First-principles data

When Pb₃S₂Se (P-3m1) (uniaxial ε_[11-20] = +1.5%, ε_⊥ = 0) is calculated with HSE06@PBE, the calculated band gap is 0.6 eV.
We ran GGA-PBEsol on manganese aluminum (MnAl) (Pm-3m) (with the lattice vectors of MnRh) and found that its calculated band gap is 0.0 eV.
We ran PBE0@PBE on LaLuAl₂O₆ (P-3m1) (P = 12 GPa) and found that its calculated band gap is 6.5 eV.
When Zr3Al3C5 (P63/mmc) (+3% uniaxial strain along [0001], other dimensions held) is calculated with r²SCAN, the calculated band gap is 0.0 eV. When unstrained Zr3Al3C5 (P63/mmc) is measured, the band gap is 0 eV (metallic, no gap).